Computed values

formula  system  method  remark  total energy relative to monoclinic [meV per formula unit]
tetragonal ZrO2 (P42/nmc) containing 12.5 at.% Si (cation basis) aggregated on adjacent cation sites  unstrained Zr28Si4O64 supercell  GGA-PBEsol  the same calculation in r2SCAN+rVV10 missed its lab check; the monoclinic phase is strongly distorted; the tetragonal cell is distorted, and is tetragonal only on average  -21.2
t-phase Hf0.5Zr0.5O2 (space group P42/nmc) with 37.5 cation% Sn  fully relaxed, single Sn12Hf10Zr10O64 SQS  HSE06 on r2SCAN+rVV10 geometries  the same calculation in r2SCAN+rVV10 missed its lab check; the monoclinic phase is strongly distorted  76.5